Simulation summary

Bi2Ru2O7 (Fd-3m) by DFT-r2SCAN → bulk elastic modulus 189 GPa
Zr5Pb3Sn (P6_3/mcm) by DFT-r2SCAN → bulk elastic modulus 104 GPa
CdP4O11 (P-1) by r2SCAN+rVV10 → bulk elastic modulus 32 GPa
Rh2Se3 (Pbcn) by DFT-r2SCAN → bulk elastic modulus 134 GPa